Simulation summary

Compound; Symmetry; System; Method; Remark; Result
dissociation of [Co(SO4)(H2O)5]⁺ into [Co(SO4)(OH)(H2O)4] and H⁺ in aqueous solution; -; ligand, in any protonation state: sulfate; ωB97M-V/SMD//B3LYP-D4 with 12 explicit outer waters plus a DLPNO-CCSD(T) correction found without them; "the same calculation in ωB97M-V/SMD missed its lab check; the method's mean absolute error on like measurements is 1.9 log units"; ionisation constant pKa at 25 °C 5.3
amorphous HfO2 on amorphous SiO2; -; "O atom (bonded to 3 Hf at 2.04 to 2.11 Å; 3.1 Å from the defect's centre; 2.1 Å into the amorphous HfO2 from the interface) at interstitial H (charge -1; 5.2 Å into the amorphous HfO2 from the interface) in a stack"; HSE06 ΔSCF; "atoms' shifts narrowly missed their lab check; one small model of the interface; includes a wider rearrangement of the stack"; O 1s BE shift vs. the same atom without the defect -0.48 eV
H/AlN(0001); -; reaction AlCH3(g) + H* → AlH(CH3)* (insertion in a surface bond) at a surface Al atom, 0.75 ML H coverage, 1.00 nm² surface cell; r²SCAN+rVV10; -; "Al-Al internuclear distance across the new bond in the optimized product structure 2.56 angstrom; new Al-H bond length in the product 1.58 angstrom"
Si(001)/SiO2/Hf0.5Zr0.5O2 stack; -; "Si atom (bonded to 4 O at 1.59 to 1.69 Å; 2.5 Å from the defect's centre; 0.9 Å into the amorphous SiO2 from the SiO2/Hf0.5Zr0.5O2 interface nearest the channel's lower face) at interstitial H (charge -1; 1.6 Å into the amorphous Hf0.5Zr0.5O2 from the SiO2/Hf0.5Zr0.5O2 interface nearest the channel's lower face) in a stack"; PBEsol ΔSCF on HSE06 geometries; "atoms' shifts narrowly missed their lab check; one small model of the interface; includes a wider rearrangement of the stack; the frozen core made Si's shifts 12% too large in test molecules"; "Si 2p BE shift vs. the same atom without the defect -0.14 eV; Si 2p binding-energy shift excluding final-state screening, vs. the same atom with no defect -0.09 eV; screening part of the defect-induced Si 2p core-level shift (same atom, with vs. without the defect) -0.05 eV"
zircon-type O4SiZr; -; P atom occupying a Si lattice site next to a Si vacancy, charge state 0, total spin 1/2, point group approx. Cs; HSE06; -; "summed spin population Σρ(O) 1.02 electrons; summed spin population Σρ(P) 0.00 electrons; summed spin population Σρ(Si) 0.00 electrons; summed spin population Σρ(Zr) -0.02 electrons"
subsurface interstitial N under the Al-terminated NiAl(100) surface; -; 1.5 N atoms/nm², most stable site 2.15 to 4.3 Å deep; RPBE on rescaled rev-vdW-DF2 geometries; "the same calculation in rev-vdW-DF2 missed its lab check on pure metals; the clean slab may be magnetic"; nitrogen absorption energy (gas reference: NH3 minus 3/2 H2, negative for exothermic uptake) 2.61 eV
InGaZnO4 quenched into the amorphous state at 3 K ps⁻¹; -; O atom (neighbours Ga at 1.81 Å (which has 4 O), Ga at 1.94 Å (5 O), In at 2.29 Å (6 O), In at 2.29 Å (6 O)), melt-quench model no. 8, without defects, 1 eV smearing, energy calibration from the experimental ZnO peak position; r²SCAN with half a core hole; "such values missed their lab check; a learned potential made the glass"; "O K-edge absorption onset at a cross section of 0.25 Mb 532.51 eV; centroid energy of the O K-edge absorption spectrum between 528 and 548 eV 539.33 eV; photon energy of the 1st of 2 absorption maxima at the oxygen K edge 535.1 eV; energy of the 2nd of 2 peaks in the O K-edge XANES 539.0 eV"
amorphous Ga-Zn mixed oxide with a molar Ga-to-Zn ratio of 2:1; -; O atom (bonded to 2 Ga and 1 Zn at 1.87 to 2.00 Å), undefected host, quenched structure no. 8; LAK on r²SCAN geometries; "such values missed their lab check; a learned potential made the glass"; electric quadrupole coupling constant C_Q of the O-17 nucleus 2.50 MHz
vacant O site with 2 additional H near the a-SiO2/a-InGaZnO4 interface (model #2); -; d_int = 1.2 Å (in a-InGaZnO4, from interface #1); HISS; "one site in one model; one charge is only metastable; the passivant doesn't stay bonded at the defect; the defect moves or rebonds away from this site; includes a wider rearrangement of the stack; an unsure charge correction; the same calculation in HSE06 missed its lab check"; "Fermi level above the amorphous InGaZnO4 VBM at which charge states +4 and +3 have equal formation energy 7.49 eV; Fermi level above the amorphous InGaZnO4 VBM at which charge states +4 and +2 have equal formation energy 4.63 eV"
silicon-rich a-SiN:H ([H] = 13 at.%, cell composition Si52N56H16); -; reaction Si-H + H2 → Si-H + H2 of one molecule with one Si-H bond, at one 1.5 Å bond picked for a low transition state, with the attacked Si bonded to 1 H, 1 N and 2 Si, and the leaving H to 1 Si; rev-vdW-DF2 on r²SCAN+rVV10 geometries; "the same calculation in r2SCAN+rVV10 missed its lab check on reaction energies; the glass is a bond-switching model; an exchange, so it measures only a rearrangement of the glass; the search may have missed a lower form"; ΔE_rxn (vs. free molecule + empty glass, by-product removed to the gas phase, negative = favourable) 0.00 eV
α-cristobalite SiO2(101) surface with 4.9 single silanol groups per nm²; -; band of the O-H stretch of hydrogen-bonded OH2 bonded to Mg (one mode per cell) at the reacting site before the step Mg-O-H* + HfCl4 → Mg-O-HfCl3* + HCl (earlier: MgCp2 binds at O-H and loses Cp as CpH, then H2O replaces the grafted group's Cp with OH, releasing CpH), A_cell = 1.6 nm²; r²SCAN+rVV10; "such values missed their lab check in r2SCAN+rVV10; other bonds also changed, which the equation doesn't show; rough for a hydrogen-bonded group"; 0→1 transition wavenumber (Morse oscillator estimate) 2997 cm⁻¹
Ir-substituted Al3Ta(110) (Al-terminated, one Al → Ir, site depth 4.0 Å); -; -; r²SCAN+rVV10 on rescaled rev-vdW-DF2 geometries; the same calculation in rev-vdW-DF2 missed its lab check on pure metals; Ir-for-Al substitution energy vs. solid iridium and aluminum 0.65 eV
4H-CSi; -; S atom occupying a C lattice site next to a S atom occupying a C lattice site, 4H polytype, charge +1, spin 1/2, on the hexagonal site of C and the quasi-cubic site of C, about Cs symmetry, nucleus: Si with 4 C at 1.88 to 1.89 Å, 2.71 Å from the atom with the most spin; HSE06; -; "Voronoi spin population of the atom 0.055 electrons; l = 0 projected spin population in the atom's PAW sphere -0.001 electrons; integrated p spin density inside the atomic PAW sphere 0.002 electrons; integrated d spin density inside the atomic PAW sphere 0.013 electrons"
m-HfO2; -; Mg atom occupying a Hf lattice site next to a S atom occupying an O lattice site, charge -1, spin 1/2, on the O site with 3 Hf at a mean 2.08 Å, about C1 symmetry, nucleus: O with 3 Hf at 2.08 to 2.14 Å, 3.0 Å from the atom with the most spin; HSE06; this charge is never the stable one; integrated p spin density inside the atomic PAW sphere 0.019 electrons
the gas-phase dissociative ionization e⁻ + AsMe2(OSiMe3) → AsMe(OSiMe3)⁺ + CH3 + 2 e⁻; -; -; ωB97M-V//ωB97X-D3(BJ); not checked against measurements; minimum energy thermochemically required for the reaction at 0 K 9.78 eV
CoCl2(10-14) with one added CoCl2 unit; -; reaction Co* + 2 Cl* + 2 C2H6(g) → Co(C2H5)2(g) + 2 HCl(g) at the added Co atom (originally bonded to 4 Cl), 1.49 nm² cell; rev-vdW-DF2//r²SCAN+rVV10; "r2SCAN+rVV10 missed its lab check on which materials etch; another spin state is close in energy; its electronic state is in doubt"; overall energy of reaction per atom etched 4.48 eV
GaN(1-100) with an overlayer of SiO2; -; "N vacancy (charge 0; spin moment 1 μB; 4.4 Å into the GaN from the interface; nearest its centre are Ga at 1.9 Å, Ga at 1.9 Å and Ga at 1.9 Å) in a stack"; PBEsol on HSE06 geometries; "atoms' shifts narrowly missed their lab check; one small model of the interface"; "defect-induced N 1s BE shift without final-state effects (one atom 3.2 Å from the defect center, higher signed value of the 2 site types there) 0.05 eV; defect-induced Ga 2p core-level binding-energy shift without final-state effects, for an individual atom 3.2 Å from the defect centre -0.04 eV; defect-induced N 1s core-level binding-energy shift without final-state effects, for an individual atom 3.3 Å from the defect centre -0.05 eV"
free-standing (100) slab of polar orthorhombic (Pca21) ZrO2 with 6 cation layers; -; polar axis c, 1×2 cell, bare, doped with 1 Nb for Zr and 1 N for O per 51 Å² cell, dopants in the middle layers; r²SCAN+rVV10; "not checked against measurements; the doped film is only metastable"; "site-averaged niobium effective coordination number 5.2; average bond length d_avg at the Nb site 1.996 angstrom; mean QTAIM charge of Nb 2.73 e; mean cation CN of N 4; average bond length d_avg at the N site 2.180 angstrom; mean QTAIM charge of N -1.56 e"
bare MgO (100) substrate; -; "C atom (bonded to 3 H and N; one of 8 alike) of intact adsorbed Ti(NMe2)4, adsorption density 0.71 nm⁻²"; PBEsol ΔSCF on r²SCAN+rVV10 geometries; not checked against measurements; core-level C 1s binding-energy shift relative to C bonded to 3 H and N in gaseous Ti(NMe2)4, a mean over 8 such atoms -0.70 eV
amorphous In-Zn mixed oxide with a molar In-to-Zn ratio of 1:3; -; "O atom (bonded to 3 Zn; to 4 Zn without the defect; 2.17 Å from the defect) at an O vacancy (charge +2; the missing O was bonded to 4 Zn; nearest metals Zn at 1.9 Å, Zn at 2.1 Å, Zn at 2.4 Å, Zn at 2.9 Å and Zn at 2.9 Å)"; r2SCAN; "such values missed their lab check; a learned potential made the glass"; "electric quadrupole coupling constant C_Q of the O-17 nucleus 3.58 MHz; asymmetry η_Q of the quadrupole coupling tensor 0.81"
carbon-doped oxide (SiCOH) with one CH3 per Si (amorphous Si22C22O33H66 model); -; reaction Si-CH3 + HBr → Si-Br + CH4 of one molecule with one Si-CH3 bond, molecule alongside but not yet reacted, at one 1.85 Å bond between the attacked Si (bonded to 2 O, 2 C) and the leaving C (bonded to 3 H, 1 Si, at 111°, 111° and 113° to the bond), selected for its low transition state; r²SCAN+rVV10; the glass is a bond-switching model; "Bader effective charge of the Si being attacked 3.04 e; QTAIM charge of the leaving C atom -0.75 e; Bader charge on the Br atom of the molecule -0.16 e; Bader charge q(H) of the transferred atom 0.18 e"
non-crystalline In–Ga–Zn oxide with [In]:[Ga]:[Zn] = 2:2:1; -; random O atom, pristine; r²SCAN with a full core hole; "such values missed their lab check; a learned potential made the glass"; "O K-edge XAS centroid (528–548 eV, 1 eV broadening, calibrated to the measured ZnO peak), averaged over the 4 sites bonded to 3 In and 1 Ga 538.33 eV; O K-edge XAS centroid (528–548 eV, 1 eV broadening, calibrated to the measured ZnO peak), averaged over the 6 sites bonded to 3 In and 1 Zn 538.36 eV; O K-edge XAS centroid (528–548 eV, 1 eV broadening, calibrated to the measured ZnO peak), averaged over the 13 sites bonded to 1 In and 2 Ga 538.63 eV; center of gravity of the O K-edge absorption from 528 to 548 eV (mean of the 3 sites coordinated to 1 In, 2 Ga and 1 Zn, with 1 eV broadening, energy scale calibrated to the measured ZnO peak) 538.74 eV; center of gravity of the O K-edge absorption from 528 to 548 eV (mean of the 8 sites coordinated to 1 In, 1 Ga and 1 Zn, with 1 eV broadening, energy scale calibrated to the measured ZnO peak) 538.51 eV; center of gravity of the O K-edge absorption from 528 to 548 eV (mean of the 3 sites coordinated to 1 In, 1 Ga and 2 Zn, with 1 eV broadening, energy scale calibrated to the measured ZnO peak) 538.33 eV"
wurtzite GaN; P63mc; Fe on Ga's site next to P on N's site, charge +1, spin 2, about C3v symmetry, nucleus: Ga with 4 N at 1.94 to 1.96 Å, 3.24 Å from the atom with the most spin, mean of 6 alike; r²SCAN on HSE06 geometries; may be spin-contaminated; "⁶⁹Ga quadrupole coupling constant -5.92 MHz; Voronoi spin population of the atom 0.012 electrons"
SiO2/Si0.5Ge0.5(001) system with the in-plane lattice parameter fixed to that of Si; -; "Si atom (bonded to 1 H at 1.46 Å and 3 O at 1.62 to 1.64 Å; bonded to the added H; 2.0 Å into the amorphous SiO2 from the interface) at interstitial H (charge 0; spin moment 1 μB; 1.8 Å into the amorphous SiO2 from the interface) in a stack"; HSE06 ΔSCF; "atoms' shifts narrowly missed their lab check; one small model of the interface; the alloy is an ordered stand-in; the mean of any spin-split line; the frozen core made Si's shifts 12% too large in test molecules"; Si 2p BE shift vs. the same atom without the defect 0.18 eV